Simulation summary

HfNbAs (space group Pnma) | r²SCAN | shear modulus: 92.7 GPa | Young's modulus: 236 GPa | Poisson ratio: 0.27 | density: 10.7 g/cm³ | hydrostatic bulk modulus: 172 GPa | universal anisotropy index: 0.45
YMg2In (space group P4/mmm) | r²SCAN | field gradient Vzz (In): 10.7 ×10²¹ V/m² | field gradient's asymmetry (In): 0.00 | quadrupole coupling size (In): 199 MHz | highest NQR line (In): 33.2 MHz
Ga3O3N (space group P1) | r²SCAN | nearest neighbours (Ga–N): 1.80 Å | nearest neighbours (Ga–O): 1.84 Å
TlBa2AcO5 (space group Cmc21) | HSE06 | theoretical least direct gap: 2.64 eV | theoretical band gap with spin-orbit coupling: 2.13 eV | theoretical least direct gap with spin-orbit coupling: 2.59 eV
La2Ir2O7 (space group Fd-3m) | HSE06 | theoretical band gap: 0.63 eV
LaCuSeS (space group P21/c) | r²SCAN | mean Bader basin volume (La): 20.7 Å³ | mean Bader basin volume (Cu): 13.8 Å³ | mean Bader basin volume (Se): 27.4 Å³ | mean Bader basin volume (S): 25.1 Å³
Cs2NaDyBr6 (space group Fm-3m) | HSE06 (remark: 4f levels left out) | theoretical band gap: 5.54 eV
TiVC2 (space group P63/mmc) | r²SCAN | wavelength (dip in reflectance): 420 nm | reflectance (dip in reflectance): 43 %
Rb2SrGeCl6 (space group P21/c) | r2SCAN+rVV10 | electron mass (along b): 0.70 m_e | electron mass (at 7° from a): 1.1 m_e | electron mass (at 7° from the normal to the ab plane): 2.7 m_e
ordered Zr2Ga2.5Al0.5 (space group P4/m) | r²SCAN | colour CIELAB (L*): 77 | colour CIELAB (a*): -1 | colour CIELAB (b*): 1 | colour CIELAB (C*): 2
Ba2CeAg2Se5 (space group C2/m) | r2SCAN+rVV10 | distance to the next valence band: 0.10 eV
Ca2PtAl3 (space group P63/mmc) | r²SCAN | mean Bader charge (Ca): 1.31 e | mean Bader charge (Pt): -3.56 e | mean Bader charge (Al): 0.31 e